Formula, Symmetry, Case, Theory, Result, experiment
GaIn5P4Sb2, No. 21, -, r2SCAN meta-GGA, mean electron mass 0.04 electron masses, -
Zn3BeO4, No. 121, P = 7.5 GPa, r2SCAN meta-GGA, lowest optical phonon at the zone centre (negative if imaginary) 139.7 cm⁻¹, -
ordered Sc0.25Ga0.5Al0.25N, No. 115, -, optB88-vdW, bulk modulus 169 GPa, -
Ru2Ag, P-6m2, -, r2SCAN meta-GGA, density of states within about 0.2 eV of the Fermi level 0.630 states/eV per atom; spin polarisation near the Fermi level -11.10 %; largest spin moment on one atom 1.215 μB, -
ordered Sr0.5Ca0.5O, No. 166, -, GW (G0W0@r2SCAN), calculated band gap 5.4 eV, -
C54 titanium disilicide, -, (100)-plane biaxial strain: +0.8%, HSEsol, density of states within about 0.2 eV of the Fermi level 0.292 states/eV per atom, -
ordered Sc2In0.5Ga0.5C, No. 187, -, DFT (PBEsol), density of states within about 0.2 eV of the Fermi level 0.594 states/eV per atom; shear modulus (Hill average) 57.03 GPa; Young's modulus (Hill average) 141.7 GPa; elastic constant C11 186.0 GPa; elastic constant C12 63.52 GPa; elastic constant C13 35.13 GPa, -
MoSbBi, No. 139, P = 1 GPa, r2SCAN-L, density of states within about 0.2 eV of the Fermi level 0.559 states/eV per atom, -
ordered Sc0.5Al0.5N, No. 123, (001)-plane biaxial strain: -0.8%, TASK, calculated smallest direct gap 1.492 eV, -
ordered Ga2.5Al0.5N2As, No. 156, -, HSE06 hybrid DFT, density of states within about 0.4 eV of the Fermi level 0.181 states/eV per atom, -
Al3NP2, No. 44, P = 20 GPa, WC, calculated band gap 0.0 eV, -
HfCoZn, Cmcm, -, OFR2, density of states within about 0.2 eV of the Fermi level 0.517 states/eV per atom, -
dinickel germanide, No. 194, -, HSE12+SOC, lowest optical phonon at the zone centre (negative if imaginary) 95.90 cm⁻¹, -
In4NPSbAs, No. 82, -, r2SCAN meta-GGA, density 5.768 g/cm³; mean distance to the nearest neighbour 2.381 Å; lattice constant a 5.923 Å; lattice constant c 11.50 Å; mean distance from As to its 4 nearest neighbours 2.646 Å; mean distance from Sb to its 4 nearest neighbours 2.811 Å, -
L10 FeNi, No. 123, uniaxial strain ε = +1.5% along [100], r2SCAN meta-GGA, lattice constant c 3.501 Å; density 8.461 g/cm³; mean distance to the nearest neighbour 2.505 Å; shortest distance from Fe to its first shell of neighbours 2.505 Å; longest distance from Fe to its first shell of neighbours 2.554 Å, "unstrained FeNi (tetrataenite, P4/mmm): a = 2.533, c = 3.582 Å (X-ray diffraction), density = 8.28 g/cm³"
C5Ge2Si3, Imm2, -, DFT (PBEsol), calculated band gap 0.0 eV, -